Calculated properties

When a layer of adsorbed I atoms on Mo/Si-terminated tetragonal MoSi2(110) (1.25 nm² cell) is calculated with RPBE//rev-vdW-DF2 (remark: not checked against measurements), the average formation energy per adsorbate at a coverage of 0.8 nm⁻², relative to gas-phase I2 is -1.34 eV, the average formation energy per adsorbate at a coverage of 1.6 nm⁻², relative to gas-phase I2 is -1.32 eV, the average formation energy per adsorbate at a coverage of 2.4 nm⁻², relative to gas-phase I2 is -1.28 eV, the average formation energy per adsorbate at a coverage of 3.2 nm⁻², relative to gas-phase I2 is -1.28 eV, the average formation energy per adsorbate at a coverage of 4.0 nm⁻², relative to gas-phase I2 is -1.26 eV and the average formation energy per adsorbate at a coverage of 4.8 nm⁻², relative to gas-phase I2 is -1.25 eV.

We ran optB88-vdW//rev-vdW-DF2 on an adlayer of N(CH3)2 on Mo(110) (1.12 nm² cell) (remark: a forced packing, past saturation) and found that its average formation energy per adsorbate at a coverage of 6.2 nm⁻², relative to gas-phase CH4, NH3 and H2 is 1.34 eV.

We ran optB88-vdW//rev-vdW-DF2 on the CH3C(ads) layer on TiSi2(131) (C54 phase, Si/Ti-term., a < b < c) (1.11 nm² cell) (remark: not checked against measurements; a forced packing, past saturation) and found that its E_f per adsorbate at 10.9 nm⁻² (average, referenced to CH4(g) and H2(g)) is 2.28 eV.

We ran r²SCAN+rVV10//rev-vdW-DF2 on an adlayer of atomic I on Ru(0001) (1.02 nm² cell) and found that its average formation energy per adsorbate at a coverage of 1.0 nm⁻², relative to gas-phase I2 is -2.86 eV, its average formation energy per adsorbate at a coverage of 2.0 nm⁻², relative to gas-phase I2 is -2.86 eV, its average formation energy per adsorbate at a coverage of 2.9 nm⁻², relative to gas-phase I2 is -2.86 eV, its average formation energy per adsorbate at a coverage of 3.9 nm⁻², relative to gas-phase I2 is -2.85 eV, its average formation energy per adsorbate at a coverage of 4.9 nm⁻², relative to gas-phase I2 is -2.75 eV and its average formation energy per adsorbate at a coverage of 5.9 nm⁻², relative to gas-phase I2 is -2.57 eV.